(100) Si5C surface [#119], 5.4 Å film with H-terminated surfaces by PBEsol+D3(BJ) → conduction band minimum below the vacuum level 3.85 eV
In2PAs [I-42d], (110) surface, 8.5 Å film by HSE06@PBE → conduction band minimum below the vacuum level 3.74 eV
ZrHf2CN2 [#156], neutral Hf(Zr) defect, 24-atom host supercell by DFT-PBE → near-Fermi-level density of states (DOS, window half-width ≈ 0.4 eV) 0.273 states/eV per atom
NbScSe4 [#10], two-dimensional structure, 1-layer by PBE+D3(BJ) → WF 5.61 eV
Pb4HfZrTi2O12 [I4mm] by DFT-PBEsol (remark: doubtful) → conduction-band effective mass 0.92 m_e
ZnCdTe2, thin (110)-oriented layer, ~9 Å thick by DFT-PBEsol → conduction band minimum below the vacuum level 3.65 eV
ScS, thin (110)-oriented layer, about 9 Å thick, with indium in place of the outermost scandium by DFT-PBEsol → calculated band gap Eg 0.00 eV
(111) Al3Cu surface [#221], 4.5 Å thick by r2SCAN+rVV10 (remark: doubtful) → near-Fermi-level density of states (DOS, window half-width ≈ 0.2 eV) 0.653 states/eV per atom
(110) GeSiO4 surface [#109], 4.3 Å thick by HSE06@PBE → conduction band minimum below the vacuum level 5.16 eV
Zn4TeS3 [#215] by DFT-PBEsol → calculated largest eigenvalue gap in the neighborhood of the Fermi level 1.090 eV, calculated HOMO-LUMO energy gap ΔEHL 1.090 eV
Ca2P [#166], O(P) defect, doped with 25% oxygen and biaxially strained by -1% in the (0001) plane by DFT-PBE → lattice parameter a 4.122 Å, unit-cell parameter c 19.50 Å, mean distance between the dopant and its 6 nearest neighbours 2.586 Å, relative change in mean atomic volume -5.231 %
NbAlCSi [#160], neutral Vac(Si) defect, vs. pure elements, 28 atoms/cell by vdW-DF-cx (remark: doubtful: it includes the strain energy of another functional's geometry) → E_form 1.98 eV
(100) AlIn2As3 surface [#44], 8.4 Å thick by PET-MAD-S 1.6 (machine-learned potential) → γ_surf 0.64 J m⁻²
ZrHfS2Se2 [#10], two-dimensional structure, 1-layer by GLLB-SC → harmonic mean of the directional hole effective masses 0.226 m_e
Ga4Te3Se [#156], Cd(Ga) defect (site 4 of 4), 1 out of 16 by optB88-vdW (remark: doubtful) → M_tot per cell 0.000 μB, highest spin moment of any atom 0.000 μB
(101) TlSe surface [#140], 10.3 Å thick by DFT-PBEsol → conduction band minimum below the vacuum level 4.41 eV